Calculated properties

compound, case, functional, remark, result
a-InGaZnO4 with interstitial O, "at a site where it rests at charge 0 as a peroxide ion, with O bonded to Ga at 2.05 Å, and O bonded to In at 2.15 Å, In at 2.21 Å, In at 2.65 Å", HISS, "a learned potential made the glass; not checked against measurements, and a related check on crystals missed; a single hole may be bound too weakly; one site in one model", effective correlation energy U_eff -0.81 eV
C vacancy near the interface of SiO2 on 4H-SiC(11-20), "4-fold Si-coordinated site in 4H-SiC, 3.8 Å away from interface 2", TASK, one site in one model; a nearby site is lower; a lower state of another sort isn't counted; includes a wider rearrangement of the stack; the same calculation in HSE06 missed its lab check, U_eff (q = +1) -0.74 eV; U_eff (q = 0) 2.32 eV
oxygen interstitial near the interface between orthorhombic HfO2(100) and amorphous SiO2, "1.3 Å into the amorphous SiO2 from interface 1, bonded to 1 O + 1 Si at charge 0, bonded to 1 Hf + 1 Si at charge -2", HISS, one site in one model; the same calculation in HSE06 missed its lab check, U_eff (q = -1) -1.28 eV
substitutional N at the O site in a-InGaZnO with In:Ga:Zn = 4:1:1, "on the oxygen site formerly bound to gallium at 2.00 Å, zinc at 2.07 Å and indium at 2.27 and 2.30 Å", DD-PBE0, "a learned potential made the glass; not checked against measurements, and a related check on crystals missed; a single hole may be bound too weakly; one site in one model; includes a lasting rearrangement of the glass", effective correlation energy U_eff -0.63 eV
vacant Si site near the SiO2/Si(001) interface (structural model 3), "depth 8.8 Å in Si (interface 2), site coordinated by 4 Si", TASK, one site in one model; the same calculation in HSE06 missed its lab check, U_eff (q = +1) 0.28 eV
oxygen interstitial (O_i) in amorphous In-Ga oxide with In:Ga = 1:1, "at a site where it rests at charge 0 as a peroxide ion, with O bonded to Ga at 1.92 Å, Ga at 2.08 Å, In at 2.56 Å, and O bonded to Ga at 2.07 Å, In at 2.12 Å", DD-PBE0, "a learned potential made the glass; not checked against measurements, and a related check on crystals missed; a single hole may be bound too weakly; one site in one model", effective correlation energy U_eff -0.34 eV
interstitial H near the interface of SiO2 on Si0.5Ge0.5(001) strained to Si, "host a-SiO2, depth from interface 1: 5.6 Å, bonded neighbors: 1 O at q = +1, 1 Si at q = -1", HISS, one site in one model; its depth differs with its charge; the same calculation in HSE06 missed its lab check, U_eff (q = 0) -1.02 eV
O interstitial in amorphous In-Ga-Zn-O (In:Ga:Zn = 2:1:2), "at a site where it rests at charge 0 as a peroxide ion, with O bonded to Ga at 2.12 Å, In at 2.23 Å, and O bonded to Ga at 1.94 Å, Zn at 1.97 Å", HSE06 (relaxed in HSE06), "a learned potential made the glass; not checked against measurements, and a related check on crystals missed; one site in one model; the glass itself moved as HSE06 relaxed it", effective correlation energy U_eff -0.83 eV
oxygen interstitial (O_i) in amorphous Ga-Zn oxide with Ga:Zn = 5:1, "at a site where it rests at charge 0 as a peroxide ion, with O bonded to Ga at 1.94 Å, Ga at 2.27 Å, and O bonded to Ga at 1.92 Å, Zn at 2.25 Å, Ga at 2.32 Å", DD-PBE0, "a learned potential made the glass; not checked against measurements, and a related check on crystals missed; a single hole may be bound too weakly; one site in one model", effective correlation energy U_eff 0.12 eV
hydrogen interstitial near the heterointerface of an amorphous HfO2 film on amorphous Al2O3, "host a-Al2O3, depth from interface 2: 0.3 Å, bonded neighbors: 1 O at q = +1, 2 Hf at q = -1", HSE06, one site in one model; not converged with the cell's size; its depth differs with its charge; this method missed its lab check, U_eff (q = 0) -3.83 eV
oxygen vacancy near the a-Al2O3/a-InGaZn4O7 interface, "mixed Al/Ga/Zn coordination (1/1/2), 0.2 Å inside a-Al2O3 from interface 1", HISS, one site in one model; a nearby site is lower; a lower state of another sort isn't counted; not converged with the cell's size; a lower structure may be missing; the same calculation in HSE06 missed its lab check, U_eff (q = +1) -0.41 eV
one N atom replacing one O atom in amorphous In-Ga oxide (In:Ga atomic ratio 1:2), "O site, originally CN = 3 with r(O–Ga) = 1.86, 1.87, 2.06 Å", HSE06, "a learned potential made the glass; not checked against measurements, and a related check on crystals missed; a single hole may be bound too weakly; one site in one model", effective correlation energy U_eff 0.19 eV
O interstitial in amorphous In-Ga-Zn-O (In:Ga:Zn = 1:4:1), "where at net charge 0 the defect is a peroxide dumbbell, its two O ends bound to Ga at 1.95/2.09 Å and 1.92/1.96 Å respectively", HSE06, "a learned potential made the glass; not checked against measurements, and a related check on crystals missed; a single hole may be bound too weakly; one site in one model", effective correlation energy U_eff -0.33 eV
an N vacancy near the interface of Si4O5N2 on Si(001), "0.1 Å into the amorphous Si4O5N2 from interface 2, at a site bonded to 3 Si", TASK, one site in one model; the defect moves or rebonds away from this site; includes a wider rearrangement of the stack; the same calculation in HSE06 missed its lab check, U_eff (q = 0) -0.56 eV
oxygen vacancy near the a-Al2O3/a-InGa3Zn2O8 interface, "z = 5.2 Å into a-Al2O3 (z = 0 at interface 1), bonding neighbors: 4 Al", r2SCAN, one site in one model; a lower structure may be missing; the same calculation in HSE06 missed its lab check, U_eff (q = +1) 0.11 eV
interstitial O2 molecule in a-InGaO with In:Ga = 3:1, "site next to a void, relaxing at q = 0 to triplet O2 with no O–metal bonds", r2SCAN, "a learned potential made the glass; not checked against measurements, and a related check on crystals missed; one site in one model", effective correlation energy U_eff -0.08 eV
hydrogen interstitial near the heterointerface of an amorphous SiO2 film on amorphous InGaZnO4, "host a-SiO2, depth from interface 1: 5.7 Å, bonded neighbors: 1 O at q = +1, 1 Si at q = -1", TASK, one site in one model; includes a wider rearrangement of the stack; its depth differs with its charge; the same calculation in HSE06 missed its lab check, U_eff (q = 0) -1.83 eV
H interstitial near the interfaces of Hf0.5Zr0.5O2 on SiO2 on Si(001), "1.5 Å into the amorphous Hf0.5Zr0.5O2 from interface 3, the second interface of SiO2 with Hf0.5Zr0.5O2, bonded to 1 O at charge +1, bonded to 1 Hf at charge -1", r2SCAN, one site in one model; the same calculation in HSE06 missed its lab check, U_eff (q = 0) -2.61 eV
a Si dangling bond (backed by two O and one Si) near the interface of SiO2 on Si0.75Ge0.25(110) strained to Si, 1.4 Å into the amorphous SiO2 from interface 1, HISS, one site in one model; the same calculation in HSE06 missed its lab check, U_eff (q = 0) 1.11 eV
N on O's site in amorphous Ga-Zn oxide (Ga:Zn = 1:2), "at an O site originally bonded to Ga at 1.86 Å, Ga at 1.87 Å, Zn at 2.00 Å", HSE06 (relaxed in HSE06), "a learned potential made the glass; not checked against measurements, and a related check on crystals missed; one site in one model", effective correlation energy U_eff -0.13 eV
O interstitial in amorphous In-Ga-Zn-O (In:Ga:Zn = 2:3:1), "at a site where it rests at charge 0 as a peroxide ion, with O bonded to Ga at 2.06 Å, Ga at 2.24 Å, In at 2.28 Å, and O bonded to In at 2.19 Å, In at 2.45 Å", DD-PBE0, "a learned potential made the glass; not checked against measurements, and a related check on crystals missed; a single hole may be bound too weakly; one site in one model", effective correlation energy U_eff -0.69 eV
Si vacancy near the heterointerface of Si0.75Ge0.25 coherently grown on Si(001), "depth 4.8 Å in Si (interface 1), site coordinated by 4 Si", HISS, one site in one model; the same calculation in HSE06 missed its lab check, U_eff (q = +1) 0.29 eV; U_eff (q = 0) 0.42 eV; U_eff (q = -1) 0.32 eV
N on O's site in amorphous In-Zn oxide (In:Zn = 1:1), "at an O site originally bonded to Zn at 1.97 Å, In at 2.17 Å, In at 2.17 Å, In at 2.22 Å", r2SCAN, "a learned potential made the glass; not checked against measurements, and a related check on crystals missed; a single hole may be bound too weakly; one site in one model; in a larger cell the conduction band may take its electrons", effective correlation energy U_eff 0.19 eV
an N vacancy near the interface of Si3N4 on Si(111), "4.2 Å into the amorphous Si3N4 from interface 2, at a site bonded to 3 Si", HSE06, one site in one model; includes a wider rearrangement of the stack; not converged with the cell's size; this method missed its lab check, U_eff (q = 0) 0.92 eV
missing O atom near the interface of an Al2O3 film on Si(001), "d = 4.3 Å into a-Al2O3 from interface #1, Si(001) (upper face)/Al2O3, site CN = 3 (to Al)", HSE06, one site in one model; includes a wider rearrangement of the stack; not converged with the cell's size; an unsure charge correction; a lower structure may be missing; this method missed its lab check, U_eff (q = +1) -1.15 eV
substitutional N at the O site in a-InGaZnO with In:Ga:Zn = 1:3:2, "oxygen position formerly bound to gallium (1.84 Å), zinc (1.88 Å) and indium (2.22 Å)", HSE06, "a learned potential made the glass; not checked against measurements, and a related check on crystals missed; a single hole may be bound too weakly; one site in one model", effective correlation energy U_eff 0.32 eV
self-trapped holes (a peroxide at charge +2) in amorphous In-Zn oxide (In:Zn = 5:1), "on atoms within a few Å of an O site at the top of the valence band, originally bonded to Zn at 1.90 Å, In at 2.09 Å, In at 2.22 Å", HSE06 (relaxed in HSE06), "a learned potential made the glass; not checked against measurements, and a related check on crystals missed; one site in one model", effective correlation energy U_eff -0.83 eV
self-trapped holes (a peroxide at charge +2) in amorphous In-Zn oxide (In:Zn = 1:3), "on atoms within a few Å of an O site at the top of the valence band, originally bonded to Zn at 1.91 Å, Zn at 1.93 Å, Zn at 1.97 Å, Zn at 2.18 Å", HISS, "a learned potential made the glass; not checked against measurements, and a related check on crystals missed; a single hole may be bound too weakly; one site in one model", effective correlation energy U_eff -0.87 eV
a Ga vacancy near the interface of pseudomorphic Al0.5Ga0.5N on GaN(0001), "6.0 Å into the Al0.5Ga0.5N from interface 2, the N face, (000-1), of GaN against Al0.5Ga0.5N, at a site bonded to 4 N", r2SCAN, one site in one model; the defect moves or rebonds away from this site; a broken-symmetry spin state; the same calculation in HSE06 missed its lab check, U_eff (q = +2) -1.02 eV; U_eff (q = +1) 0.62 eV
oxygen vacancy near the a-Al2O3/a-SiO2 interface, "z = 3.0 Å into a-SiO2 (z = 0 at interface 2), bonding neighbors: 2 Si", TASK, one site in one model; not converged with the cell's size; the same calculation in HSE06 missed its lab check, U_eff (q = +1) -0.54 eV
O vacancy near the SiO2/Si3N4 interface, "z = 0.4 Å into a-Si3N4 (z = 0 at interface 2), bonding neighbors: 2 Si", r2SCAN, one site in one model; the same calculation in HSE06 missed its lab check, U_eff (q = +1) -0.77 eV
one N atom replacing one O atom in amorphous Ga-Zn oxide (Ga:Zn atomic ratio 1:1), "O site, original bond lengths 1.89 Å (Ga) and 1.94, 1.97, 2.05 Å (Zn)", r2SCAN, "a learned potential made the glass; not checked against measurements, and a related check on crystals missed; a single hole may be bound too weakly; one site in one model", effective correlation energy U_eff 0.23 eV